formula; method; remark; upper-limit log10 k (k in s⁻¹) at 300 °C with 100 Pa of N2 as bath gas
gas-phase reaction Ta(CH3O)5 → Ta(CH3O)4 + CH3O; a collision-limit estimate on r²SCAN-D4//PBE0-D3(BJ) with Lindemann falloff; not checked against measurements; -17.7